Ti (No. 194) (pure shear stress on the (0001) plane in the [1-100] direction) was studied in r²SCAN (remark: in r2SCAN the structure is unstable, or nearly so, even before it's strained), where its relative change in shear-plane spacing at 1.4% shear strain equals 0.0 %, its relative change in shear-plane spacing at 3.5% shear strain equals 0.0 %, its relative change in shear-plane spacing at 7% shear strain equals 0.1 %, its relative change in shear-plane spacing at 10.5% shear strain equals 0.2 %, its relative change in shear-plane spacing at 14% shear strain equals 0.3 % and its relative change in shear-plane spacing at 17.5% shear strain equals 0.3 %. An O atom (bonded to 1 In and 2 Ga at 1.84 to 2.14 Å) in melt-quenched amorphous InGaZnO4 (quench rate 270 K/ps) (melt-quench model no. 7, without defects) was studied in LAK on r2SCAN geometries (remark: such values missed their lab check; a learned potential made the glass), where its nuclear quadrupole coupling constant C_Q of ¹⁷O equals 5.31 MHz. gaseous TaCl(NH2)4 was studied in PBE0-D3(BJ), where its dipole moment of the molecule, μ equals 4.25 D, its highest occupied molecular orbital (HOMO) energy equals -7.29 eV, its calculated HOMO/LUMO gap, ΔEH-L equals 6.13 eV, its ZPVE equals 273.4 kJ/mol, its standard molar entropy S°_m(298 K) equals 416 J/(mol K) and its harmonic frequency of the mode with the highest IR intensity equals 489 1/cm. the gas-phase dissociative electron attachment e⁻ + SF2Cl → SFCl⁻ + F was studied in r2SCAN-D4//ωB97X-D3(BJ) (remark: not checked against measurements), where its thermochemical threshold Eth(0 K) equals 0.53 eV.